According to PBEsol, orthorhombic Bi$_2$NiFe in Cmmm, No. 65 (uniaxially strained by -1.2% along [100]) has a d$_{max}$ from Ni to its first coordination shell of 2.796 Å and an average transverse strain of 0.431 %.
According to PBE, orthorhombic NiGe in Pnma (+1.6% biaxial strain in the (001) plane) has a d$_{max}$ from Ni to its first coordination shell of 2.835 Å and a (001) out-of-plane strain of -1.720 %.
According to PBE, monoclinic NiPtGeSi in Pm, No. 6 ((010) in-plane biaxial strain of +2%) has a d$_{max}$ from Ni to its first coordination shell of 2.923 Å and a (010) out-of-plane strain of -2.349 %.
At the PBE level, monoclinic Ni$_2$Co$_3$Si$_{10}$ in C2/m, No. 12 (uniaxially strained by -1.5% along [010]) shows a d$_{max}$ from Ni to its first coordination shell of 2.360 Å and an average transverse strain of 0.474 %.